Simulation summary

SevenNet-l3i5 (machine-learned potential) gives Ca3PSb [Pmm2] a volume per atom of 34.8 Å³ per atom.

PET-OMAD-S (machine-learned potential) predicts that ordered In0.25Al0.75Sb [R3m] (remark: without LO-TO splitting) has a highest Γ-point phonon frequency of 323 cm^-1.